Calculated properties

Calculations on a (110) slab of TiAu₂Zn₂ (Cmcm, No. 63) (slab thickness = 8.2 Å) with LDA yield a calculated band gap of 0.0 eV.
With DD-r2SCANH, we obtain for NaTl2MnCl6 (I4/m) a calculated gap between filled and empty levels of 2.419 eV and a largest spin moment on one atom of 3.869 μB.
Calculations on KFeCr₂O₈ (C2/m, No. 12) with r2SCANh (remark: not the ground state) yield a calculated widest gap near the Fermi level of 2.410 eV, a calculated gap between filled and empty levels of 2.410 eV and a largest spin moment on one atom of 4.105 μB.
Calculations on a (101̄0) slab of wurtzite CdTe (slab thickness = 11.9 Å) with LDA yield an electron affinity of 4.3 eV. Measurements on CdTe (zinc blende, F-43m) find an electron affinity of 4.28 eV (300 K).
Calculations on Ba₃FeSn₂O₉ (P3̄m1, No. 164) with HSE yield a magnetic moment of 0.3 μB/atom.
Calculations on Hf₂Zr₂Ti₃N₇ (R3m, No. 160) with HSE yield a density of states within about 0.4 eV of the Fermi level of 0.303 states/eV per atom.
Calculations on the point defect Si(Ga) in Mg₃Ru₃Ga₂B (P31m, No. 157) (1 of 6 replaced) with GGA-PBEsol yield a substitution energy of -0.4 eV.
With rev-vdW-DF2, we obtain for the point defect Sb(P) in FePdP (P4/nmm, No. 129) (1 of 8 replaced) a density of states within about 0.4 eV of the Fermi level of 0.891 states/eV per atom, a spin polarisation near the Fermi level of -39.22 %, a net spin moment of the cell of 4.996 μB and a largest spin moment on one atom of 0.682 μB.
Calculations on TaMo3SeS5Te2 (Cm) with rVV10 yield a formation energy of -0.7 eV/atom.
With HSE, we obtain for a (010) slab of In₃Al₂P₃Sb₂ (Cm, No. 8) (slab thickness = 6.3 Å) an ionization potential of 5.5 eV.
With r2SCAN+D3(BJ), we obtain for the neutral point defect Na(K) (20-fold site) in K₃NaP₂O₆F₂ (P3̄m1, No. 164) (supercell size: 28 atoms, reference: pure elements) a formation energy of 0.4 eV.
Calculations on Pb₇S₅Se₂ (P1̄, No. 2) with HISS yield a calculated band gap of 1.0 eV.
Calculations on Hg substituting for Al in UCoAl (P-62m) (1 in 9) with LDA yield a density of states within about 0.4 eV of the Fermi level of 1.723 states/eV per atom, a spin polarisation near the Fermi level of 27.27 %, a net spin moment of the cell of 7.131 μB and a largest spin moment on one atom of 0.950 μB.
With SevenNet-l3i5 (machine-learned potential), we obtain for the point defect Na(Ta) in theta-TaN (P6̄m2, No. 187) (1 of 18 replaced) a substitution energy of 2.2 eV.
Calculations on Mn2Fe5 (P-1) with PET-OMat-S (machine-learned potential) (remark: without LO-TO splitting) yield a highest zone-center phonon of 314 cm-1.
With mBEEF, we obtain for a freestanding sheet of TiSnPt₂Se₈ (Cm, No. 8) (3-layer slab) a calculated band gap of 0.7 eV.
With r²SCAN, we obtain for the point defect Cd(Au) in Zr₂PdAu (P4/mmm, No. 123) (1 of 8 replaced) a density of states within about 0.4 eV of the Fermi level of 0.962 states/eV per atom.
Calculations on the point defect Nb(Ta) (site 2 of 2) in TaIr (Pmma, No. 51) (16.7% Nb-doped) with r²SCAN yield a density of states within about 0.4 eV of the Fermi level of 0.732 states/eV per atom.
Calculations on a neutral Pt vacancy (next to 4 Al, 4 Pd and 4 Ti) in Ti2MnPt2PdAl2 (P-4m2) (32-atom cell, from the pure elements) with HSE (remark: doubtful: it includes the strain energy of another functional's geometry) yield a formation energy of 2.4 eV.
With LDA, we obtain for the neutral point defect Nbᵢ in NbNiSn (F4̄3m, No. 216) (calculated in a cell of 24 atoms) a density of states within about 0.4 eV of the Fermi level of 0.994 states/eV per atom.
Calculations on the (100) surface of KHS (Cmcm) (4.6 Å film) with HSE yield a calculated smallest direct gap of 4.283 eV.
Calculations on the neutral point defect Fe(Ir) in MgFeIr₂ (P4/mmm, No. 123) (supercell size: 32 atoms, reference: pure elements) with LDA (remark: doubtful: it includes the strain energy of another functional's geometry) yield a formation energy of 0.8 eV.
With HSE, we obtain for Al₂S₃ (C2/m, No. 12) a shortest distance between two atoms of 2.226 Å.
With HSE, we obtain for HfPd2O6 (P-31m) a volume of 11 Å³/atom.
With GGA-PBEsol, we obtain for a (100) slab of Zr₃CoGe₂ (Pnma, No. 62) (slab thickness = 10.6 Å) a density of states within about 0.2 eV of the Fermi level of 0.727 states/eV per atom.
Calculations on Al3Ga2NP4 (Imm2) with GGA-PBEsol yield a volume of 18 Å³/atom.
With HSE, we obtain for a slab cut parallel to the (0001) plane of MgFe₆Ge₄ (thickness ≈ 13 Å, indices referred to the ordered cell) a density of states within about 0.2 eV of the Fermi level of 0.305 states/eV per atom, a spin polarisation near the Fermi level of -18.21 % and a largest spin moment on one atom of 3.039 μB.
With PET-OMAD-S (machine-learned potential), we obtain for Ta₃WMo₂ (Cmmm, No. 65) a shear modulus (Hill average) of 63.12 GPa, a Young's modulus (Hill average) of 173.1 GPa, a Poisson's ratio (Hill average) of 0.371, a longitudinal speed of sound in a polycrystal of 4.460 km/s, a transverse speed of sound in a polycrystal of 2.019 km/s and an elastic Debye temperature of 266.7 K.
Calculations on Mg₆Ga₂N (Fm3̄m, No. 225) with rev-vdW-DF2 yield a calculated band gap of 0.0 eV.
Calculations on MgLa₂Zn₄Si₃ (C222, No. 21) with optB88-vdW yield a density of states within about 0.4 eV of the Fermi level of 0.335 states/eV per atom.
Calculations on RbKCd₂As₂ (P3̄m1, No. 164) with HSE yield a calculated widest gap near the Fermi level of 0.477 eV and a calculated gap between filled and empty levels of 0.477 eV.
Calculations on the point defect Ta(Zr) in BaZrO₃ (Imma, No. 74) (1 of 8 replaced) with LDA (remark: doubtful) yield a net spin moment of the cell of 0.002 μB and a largest spin moment on one atom of 0.000 μB.